Computed values

Within PBEsol, the point defect Cl_{S} in AgCu2GaS4 (#121) (1 out of 16) is found to have a density of states within about 0.4 eV of the Fermi level of 0.564 states/eV per atom.
Within r²SCAN+D3(BJ), TiHfZrTaSe8 (#8) is found to have a density of states within about 0.4 eV of the Fermi level of 0.342 states/eV per atom and an energy of mixing from TiHf2TaSe8 and TiZr2TaSe8 in the C2/m structure of -0.249 meV/atom.